trigonal Si2TiS3Se3 (P3m1)
functional: HSE06+D3(BJ)
remark: doubtful: it includes the strain energy of another functional's geometry
enthalpy of formation: -0.9 eV per atom